DFT results

TASK on r2SCAN geometries run on 4H-SiC (P63mc) with Bi on 0.781% of the C sites (3.8×10²⁰ cm⁻³), periodic array of neutral dopants, site beside 4 Si (hexagonal), at the undoped r2SCAN lattice, site symmetry 3m, no spin-orbit coupling (remark: not checked against measurements; another form is close in energy, and other methods may prefer it; its carriers are neither clearly free nor bound) finished: calculated average minority-spin Bi p-level energy in the gap above the valence-band edge = 0.36 eV, calculated E_min − E_VBM of the minority-spin Bi p in-gap band = 0.13 eV, calculated upper band edge of the in-gap Bi p level (minority spin) above the VB edge = 0.66 eV, occupation of the minority-spin Bi p level in the band gap = 100 %, percentage of the minority-spin Bi p in-gap level residing on the Bi atom = 28 %